Simulation summary

At the DFT-LDA level, monoclinic MgHg2STeSe (Cm) (remark: doubtful: it includes the strain energy of another functional's geometry) shows a mixing enthalpy with respect to P3m1 MgHg2STe2 and P3m1 MgHg2SSe2 of 1.956 meV atom⁻¹.